Simulation summary

formula  symmetry  functional  ΔE_f [eV/atom]
In6N4PAs  P3m1, No. 156  DFT (PBEsol)  0.09